Calculated properties

DFT-LDA run on rutile TiO2 with 1 B for Ti and 1 F for O in 8 formula units, lowest arrangement found, stress-free, space group P1, the ideal rutile cell's axes a ≤ b (remark: not checked against measurements; undoped rutile TiO2 comes out much too soft; includes local shifts around the defects) finished: avg. Ti polar shift ∥ a = 0.014 Å, polar displacement parallel to b averaged over titanium sites = 0.022 Å, mean polar off-centring of titanium along the c axis = 0.058 Å
GGA-PBEsol run on anatase TiO2 with 2 B for Ti and 1 O vacancy in 8 formula units, lowest arrangement found, stress-free, space group P1, the ideal anatase cell's axes a ≤ b (remark: not checked against measurements; the anatase cell is probably only metastable; includes local shifts around the defects) finished: avg. Ti polar shift ∥ a = 0.070 Å, polar displacement parallel to b averaged over titanium sites = 0.037 Å, mean polar off-centring of titanium along the c axis = 0.111 Å
DFT-LDA run on a (001) superlattice of anatase TiO2 and ZrO2, 1 and 1 cation planes in turn, stress-free, space group C2, the ideal anatase cell's axes a ≤ b (remark: not checked against measurements) finished: avg. Ti polar shift ∥ a = 0.096 Å, polar displacement parallel to b averaged over titanium sites = 0.096 Å, mean polar off-centring of titanium along the c axis = 0.000 Å
DFT-LDA run on anatase cell of 8 TiO2 units in which lead replaces 1 of the titanium atoms and 1 oxygen atom is missing, stress-free Cm phase, most stable arrangement tested, ideal anatase frame with a ≤ b (remark: not checked against measurements; the anatase cell is partly reconstructed; an anion lies between two sites, so this means little; includes local shifts around the defects) finished: avg. Ti polar shift ∥ a = 0.000 Å, polar displacement parallel to b averaged over titanium sites = 0.139 Å, mean polar off-centring of titanium along the c axis = 0.145 Å, ionic polarization P_ion (nominal charges) = 38.7 μC/cm²
DFT-LDA run on rutile TiO2, (111) film coherently strained to RuO2, space group Cm, axes of the ideal rutile cell with a ≤ b (remark: not checked against measurements; its symmetry isn't settled; undoped rutile TiO2 comes out much too soft) finished: avg. Ti polar shift ∥ a = 0.000 Å, polar displacement parallel to b averaged over titanium sites = 0.000 Å, mean polar off-centring of titanium along the c axis = 0.000 Å, ionic polarization P_ion (nominal charges) = 0.1 μC/cm²
DFT-LDA run on perovskite SrTiO3 with 2 Er for Ti and 1 O vacancy in 4 formula units, lowest arrangement found, stress-free, space group Pm, pseudocubic axes a ≤ b ≤ c (remark: not checked against measurements; omits the quantum motion that keeps real SrTiO3 non-polar; includes local shifts around the defects) finished: avg. Ti polar shift ∥ a = 0.029 Å, polar displacement parallel to b averaged over titanium sites = 0.057 Å, mean polar off-centring of titanium along the c axis = 0.000 Å, ionic polarization P_ion (nominal charges) = 2.5 μC/cm²
DFT-LDA run on a (110) superlattice of rutile TiO2 and SiO2, 2 and 2 cation planes in turn, stress-free, space group Pma2, the ideal rutile cell's axes a ≤ b (remark: not checked against measurements; functionals disagree on whether it's polar; its symmetry isn't settled; undoped rutile TiO2 comes out much too soft) finished: avg. Ti polar shift ∥ a = 0.000 Å, polar displacement parallel to b averaged over titanium sites = 0.000 Å, mean polar off-centring of titanium along the c axis = 0.007 Å
DFT-LDA run on rutile TiO2, (110) film strained 50% of the way to the lattice of SnO2, space group Ima2, the ideal rutile cell's axes a ≤ b (remark: not checked against measurements; its symmetry isn't settled; undoped rutile TiO2 comes out much too soft) finished: avg. Ti polar shift ∥ a = 0.000 Å, polar displacement parallel to b averaged over titanium sites = 0.000 Å, mean polar off-centring of titanium along the c axis = 0.164 Å
GGA-PBEsol run on Nd-doped rutile TiO2 with 2 Nd replacing Ti and 1 O vacancy per 16 formula units, lowest-energy configuration in the search, zero-stress geometry, symmetry P1, a ≤ b along the parent rutile axes (remark: not checked against measurements; the rutile cell is partly reconstructed; the rutile cell can't hold a distortion that may lower it; undoped rutile TiO2 comes out much too soft; includes local shifts around the defects) finished: avg. Ti polar shift ∥ a = 0.057 Å, polar displacement parallel to b averaged over titanium sites = 0.052 Å, mean polar off-centring of titanium along the c axis = 0.030 Å
GGA-PBEsol run on Ti-site co-substituted BaTiO3 perovskite (1 Al + 1 Ta, 8-f.u. cell), stress-free monoclinic Cm phase, most stable ordering found, pseudocubic frame with a ≤ b ≤ c (remark: not checked against measurements; includes local shifts around the defects) finished: avg. Ti polar shift ∥ a = 0.059 Å, polar displacement parallel to b averaged over titanium sites = 0.059 Å, mean polar off-centring of titanium along the c axis = 0.098 Å
GGA-PBEsol run on anatase TiO2 supercell of 8 formula units with 1 Ba and 2 Ta substituting for Ti, lowest in energy of the arrangements tried, cell shape and volume relaxed, space group P2, parent anatase cell axes with a ≤ b (remark: not checked against measurements; includes local shifts around the defects) finished: avg. Ti polar shift ∥ a = 0.014 Å, polar displacement parallel to b averaged over titanium sites = 0.014 Å, mean polar off-centring of titanium along the c axis = 0.000 Å, ionic polarization P_ion (nominal charges) = 5.6 μC/cm²
r²SCAN+rVV10 run on rutile-phase TiO2 containing 1 Bi and 1 Ta in place of Ti atoms per 8 formula units, lowest in energy of the arrangements tried, relaxed to σij = 0, Cm space group, indexed on the ideal rutile cell with a ≤ b (remark: not checked against measurements; undoped rutile TiO2 comes out much too soft; includes local shifts around the defects) finished: avg. Ti polar shift ∥ a = 0.092 Å, polar displacement parallel to b averaged over titanium sites = 0.092 Å, mean polar off-centring of titanium along the c axis = 0.047 Å
DFT-LDA run on rutile TiO2 with 1 Nd_Ti and 1 H_i per 8-f.u. cell, lowest-energy configuration in the search, zero-stress geometry, symmetry P1, a ≤ b along the parent rutile axes (remark: not checked against measurements; the rutile cell is partly reconstructed; undoped rutile TiO2 comes out much too soft; includes local shifts around the defects) finished: avg. Ti polar shift ∥ a = 0.086 Å, polar displacement parallel to b averaged over titanium sites = 0.072 Å, mean polar off-centring of titanium along the c axis = 0.011 Å
DFT-LDA run on Y-substituted perovskite CaTiO3 (1 Y_Ti + 1 H_i per 8 f.u.), lowest-energy config. found, stress = 0, SG P1, pseudocubic a ≤ b ≤ c (remark: not checked against measurements; includes local shifts around the defects) finished: avg. Ti polar shift ∥ a = 0.011 Å, polar displacement parallel to b averaged over titanium sites = 0.007 Å, mean polar off-centring of titanium along the c axis = 0.093 Å
r²SCAN+rVV10 run on a (001) superlattice of rutile TiO2 and GeO2, 3 and 1 cation planes in turn, stress-free, space group Amm2, the ideal rutile cell's axes a ≤ b (remark: not checked against measurements; undoped rutile TiO2 comes out much too soft) finished: avg. Ti polar shift ∥ a = 0.062 Å, polar displacement parallel to b averaged over titanium sites = 0.062 Å, mean polar off-centring of titanium along the c axis = 0.000 Å
GGA-PBEsol run on anatase-type TiO2 containing 1 interstitial H and 1 Ti-site Dy for every 8 formula units, lowest in energy of the arrangements tried, cell shape and volume relaxed, space group P1, parent anatase cell axes with a ≤ b (remark: not checked against measurements; includes local shifts around the defects) finished: avg. Ti polar shift ∥ a = 0.014 Å, polar displacement parallel to b averaged over titanium sites = 0.041 Å, mean polar off-centring of titanium along the c axis = 0.039 Å
DFT-LDA run on anatase TiO2:La,F (1 La replacing Ti, 1 F replacing O, 16-formula-unit cell), zero-stress geometry in Pm, lowest-energy atomic arrangement found, directions of the perfect anatase cell, taking a ≤ b (remark: not checked against measurements; includes local shifts around the defects) finished: avg. Ti polar shift ∥ a = 0.011 Å, polar displacement parallel to b averaged over titanium sites = 0.000 Å, mean polar off-centring of titanium along the c axis = 0.002 Å
GGA-PBEsol run on rutile-phase TiO2 containing 1 Al and 1 Ta in place of Ti atoms per 8 formula units, (110) film with in-plane lattice fixed to SnO2, most favorable arrangement found, P1 symmetry, a ≤ b in the ideal rutile frame (remark: not checked against measurements; functionals give different space groups; for one orientation of the dopants; undoped rutile TiO2 comes out much too soft; includes local shifts around the defects) finished: avg. Ti polar shift ∥ a = 0.068 Å, polar displacement parallel to b averaged over titanium sites = 0.077 Å, mean polar off-centring of titanium along the c axis = 0.277 Å
DFT-LDA run on Al-doped rutile TiO2 with 2 Al replacing Ti and 1 O vacancy per 8 formula units, lowest-energy configuration found, (001) film under -1% biaxial strain, space group Cm, ideal rutile axes with a ≤ b (remark: not checked against measurements; undoped rutile TiO2 comes out much too soft; includes local shifts around the defects) finished: avg. Ti polar shift ∥ a = 0.029 Å, polar displacement parallel to b averaged over titanium sites = 0.029 Å, mean polar off-centring of titanium along the c axis = 0.042 Å, ionic polarization P_ion (nominal charges) = 10.7 μC/cm²
GGA-PBEsol run on perovskite SrTiO3 with 4 Sr replaced by Ca in a supercell of 8 formula units, one quasi-random cell, (001) film clamped to the lattice of SrMoO3, space group Pm, pseudocubic axes a ≤ b (remark: not checked against measurements; the perovskite cell's tilts and polarity may come from its cation order; for one orientation of the dopants; omits the quantum motion that keeps real SrTiO3 non-polar; includes local shifts around the defects) finished: avg. Ti polar shift ∥ a = 0.185 Å, polar displacement parallel to b averaged over titanium sites = 0.122 Å, mean polar off-centring of titanium along the c axis = 0.000 Å
DFT-LDA run on superlattice built from repeated rutile TiO2/ZrO2 (110) bilayers, 1/3 cation-plane stacking, zero stress, Pm symmetry, ideal rutile axes a ≤ b (remark: not checked against measurements; undoped rutile TiO2 comes out much too soft) finished: avg. Ti polar shift ∥ a = 0.129 Å, polar displacement parallel to b averaged over titanium sites = 0.129 Å, mean polar off-centring of titanium along the c axis = 0.051 Å
r²SCAN+rVV10 run on anatase TiO2 supercell of 8 formula units with 1 Be and 2 Sb substituting for Ti, lowest in energy of the arrangements tried, cell shape and volume relaxed, space group P1, parent anatase cell axes with a ≤ b (remark: not checked against measurements; includes local shifts around the defects) finished: avg. Ti polar shift ∥ a = 0.021 Å, polar displacement parallel to b averaged over titanium sites = 0.001 Å, mean polar off-centring of titanium along the c axis = 0.047 Å, ionic polarization P_ion (nominal charges) = 15.4 μC/cm²
DFT-LDA run on perovskite SrTiO3 with 5 Ti replaced by Hf in a supercell of 8 formula units, one special quasirandom structure, stress-free, space group P1, pseudo-cubic axes ordered a ≤ b ≤ c (remark: not checked against measurements; omits the quantum motion that keeps real SrTiO3 non-polar; includes local shifts around the defects) finished: avg. Ti polar shift ∥ a = 0.071 Å, polar displacement parallel to b averaged over titanium sites = 0.067 Å, mean polar off-centring of titanium along the c axis = 0.003 Å
DFT-LDA run on Al-doped rutile TiO2 with 2 Al replacing Ti and 1 O vacancy per 16 formula units, lowest arrangement found, (100) film at 0% biaxial strain, space group Fmm2, the ideal rutile cell's axes (remark: not checked against measurements; functionals give different space groups; undoped rutile TiO2 comes out much too soft; includes local shifts around the defects) finished: avg. Ti polar shift ∥ a = 0.034 Å, polar displacement parallel to b averaged over titanium sites = 0.034 Å, mean polar off-centring of titanium along the c axis = 0.000 Å, ionic polarization P_ion (nominal charges) = 7.9 μC/cm²